Simulation summary

Within DFT-PBEsol, boundary diffusion of Ta along the commensurate (coincidence) Rh(111)/3C-SiC(111) interface, Si termination (4:3 surface unit cells, twist angle 30°, in-plane strain in SiC of 0.7% and 0.7%) (remark: the same calculation in r2SCAN missed its lab check; an idealized interface) is found to have a relative energy of substitutional Ta, referenced to the most stable Ta state there of 0.00 eV and an energy of substitutional Ta paired with an Rh-site vacancy, relative to the lowest-energy Ta state there of 1.43 eV.
tantalum migration along a Σ5 [001](310) symmetric tilt grain boundary of bcc-Mo was studied in DFT-r2SCAN (remark: this method missed its lab check), where its relative energy of substitutional Ta, referenced to the most stable Ta state there equals 0.00 eV, its energy of substitutional Ta paired with an Mo-site vacancy, relative to the lowest-energy Ta state there equals 1.74 eV and its excess energy of interstitial or interstitialcy Ta over the most favorable Ta state there equals 2.09 eV.